First-principles data

r2SCAN ΔSCF on r2SCAN+rVV10 geometries gives a surface Ti atom (bonded to 7 Si, and to F of the adsorbate; level with the adsorbate-free surface's top heavy atom) beside reacted SF4 (split into S (on Si and Ti), 3 × F (on Ti) and F (on Si and Ti)) on bare (001) surface of C54-TiSi$_2$ (0.64 nm⁻² coverage) (remark: its lab check passed, but had no case like this; the thin slab distorts; the surface is metastable, as it has a lower form; other products may be lower) a Ti 2p3/2 binding energy shift relative to the substrate peak of 0.52 eV, a Ti 2p3/2 initial-state shift vs. the substrate line of 0.93 eV and a ΔBE_final(Ti 2p3/2) vs. substrate peak of -0.41 eV.
PBEsol ΔSCF on r2SCAN+rVV10 geometries predicts that a surface Ti atom (bonded to 6 O; 1.5 Å below the adsorbate-free surface's top heavy atom) beside intact adsorbed SiF4 on OH-terminated anatase TiO$_2$(001) (4.7 terminal OH nm⁻²) (0.78 nm⁻² coverage) (remark: its lab check passed, but had no case like this; the real surface's full reconstruction is left out; less sure for a transition metal in a compound) has a Ti 2p3/2 binding energy shift relative to the substrate peak of -0.03 eV.